First-principles data

Task: estimate the DFT-PBEsol result for W5Ir in Cmmm, orthorhombic.
Answer: elastic Debye temperature 309.6 K

Q: What does DFT-r2SCAN give for LaSH in P-6m2?
A: The elastic Debye temperature is 401.1 K.